At the r2SCAN+rVV10 level, Ba2AgIO6 (Fm-3m) shows a formation energy per atom of -1.73 eV atom⁻¹. According to r²SCAN, the (101̄4) face of trigonal ScGa₅(BO₃)₆ (P3̄) has an ionization potential (IP) of 7.60 eV.